Calculated properties

- Ga2SrB2O7(111) surface (space group Cmcm, No. 63): r2SCAN+rVV10 E_surf 1.3 J/m²
- TaYN2 (space group Pnma, No. 62), dilute H impurity: DFT-r2SCAN N-site substitutional solution enthalpy of H 0.68 eV, heat of solution of hydrogen on the nitrogen sublattice at the solubility limit 1.10 eV, relaxation volume of H on the N site 0.1 Å³
- CuSc2Se (space group Cmcm, No. 63): r2SCAN+rVV10 B_0 92 GPa
- ordered Hf0.5Zr0.5C (space group P4/mmm, No. 123), neutral vacant carbon site (VC), carbon chemical potential at its upper limit: DFT-r2SCAN E_form 1.2 eV
- thortveitite-type In2Si2O7, face: (0 0 1), rich: O: r2SCAN+rVV10 E_surf of the energetically preferred (001) termination in the O-rich limit 1.53 J/m²
- Ni3Fe5 (space group Cmmm, No. 65): DFT-r2SCAN enthalpy of formation 0.0 eV atom⁻¹
- SnSr2O4 (space group Cmce, No. 64), neutral vacant oxygen site (VO): r2SCAN with the RPA's correction RPA-corrected oxygen vacancy formation energy 5.06 eV
- Rh6HoGeSi3 (space group P-6m2, No. 187): DFT-r2SCAN shear modulus of elasticity 91 GPa, Young's modulus E 239 GPa
- CaLi2GeO4 (space group I-42m, No. 121): DFT-HSE06 enthalpy of formation -2.3 eV atom⁻¹
- As2Te2S (space group P21/c, No. 14): r2SCAN+rVV10 net magnetic moment μ 0.0 μB/atom
- ZrMoO4 (space group I41/amd): r2SCAN+rVV10 volumetric mass density 6.68 g/cc, energy relative to the most stable decomposition products 115 meV/atom, atomization energy per atom 6.76 eV atom⁻¹
- ReTi12Zr3Ba16O48 (space group R3m, No. 160): DFT-r2SCAN calculated electronic band gap 1.2 eV